PdAu3In3Sn3 (P3m1), (11-20) surface, 6.7 Å film by HSE06 hybrid DFT -> work function φ 4.29 eV
Mg7Pd2Ag (P3m1), (11-20) surface, 9.2 Å film by r2SCAN+rVV10 -> work function φ 3.66 eV